We ran PET-OMAD-S (machine-learned potential) on monoclinic Cs$_4$BiSb$_3$N$_4$ (Cm, monoclinic) and found that its polycrystalline transverse sound velocity is 0.911 km s⁻¹ and its Debye temperature derived from elastic moduli is 89.89 K.
When BaSr2SnO (P4/mmm) is calculated with DFT-LDA, the polycrystalline transverse sound velocity is 2.554 km s⁻¹ and the Debye temperature derived from elastic moduli is 279.1 K.
When trigonal Sc$_2$MnIr$_2$Sn (P-3m1, trigonal) is calculated with HSE06 hybrid DFT, the polycrystalline transverse sound velocity is 2.345 km s⁻¹ and the Debye temperature derived from elastic moduli is 302.5 K.
When monoclinic NbAgAu$_3$ (Cm, monoclinic) is calculated with PET-OMat-S (machine-learned potential), the polycrystalline transverse sound velocity is 1.458 km s⁻¹ and the Debye temperature derived from elastic moduli is 188.0 K.
We ran r2SCAN meta-GGA on GaAl5As6 (Pmm2) and found that its polycrystalline transverse sound velocity is 3.390 km s⁻¹ and its Debye temperature derived from elastic moduli is 394.9 K.
When TiCo4Ge3 (I4/mmm) is calculated with GGA-PBEsol, the polycrystalline transverse sound velocity is 1.871 km s⁻¹ and the Debye temperature derived from elastic moduli is 276.8 K.
When triclinic AlGa$_3$Se$_6$ (P1, triclinic) is calculated with GGA-PBEsol, the polycrystalline transverse sound velocity is 2.110 km s⁻¹ and the Debye temperature derived from elastic moduli is 239.5 K.
We ran GGA-PBEsol on orthorhombic Al$_2$STe$_2$ (Imm2, orthorhombic) and found that its polycrystalline transverse sound velocity is 2.075 km s⁻¹ and its Debye temperature derived from elastic moduli is 224.3 K.
We ran PET-OMat-S (machine-learned potential) on cubic ZnCdGa$_4$O$_8$ (F-43m, cubic) and found that its polycrystalline transverse sound velocity is 3.183 km s⁻¹ and its Debye temperature derived from elastic moduli is 471.5 K.
We ran GGA-PBEsol on monoclinic Li$_2$ZnBr$_3$Cl (Cm, monoclinic) and found that its polycrystalline transverse sound velocity is 1.385 km s⁻¹ and its Debye temperature derived from elastic moduli is 156.6 K.
When Sr2PdPtGe6 (Amm2) is calculated with HSE06 hybrid DFT, the polycrystalline transverse sound velocity is 2.181 km s⁻¹ and the Debye temperature derived from elastic moduli is 265.1 K.
We ran GGA-PBEsol on Bi1 Br2 Ca4 P1 (P2/m) and found that its polycrystalline transverse sound velocity is 2.090 km s⁻¹ and its Debye temperature derived from elastic moduli is 225.3 K.